Calculated properties

zirconium(IV) oxide, As diffusing interstitially, monoclinic, -1 charge state | RPA+ on HSE06's orbitals (remark: this method missed its lab check) | diffusion barrier in the (1 0 0) plane: 1.85 eV
gallium mononitride, Mg diffusing interstitially, +2 charge state | r²SCAN | three-dimensional migration energy: 2.07 eV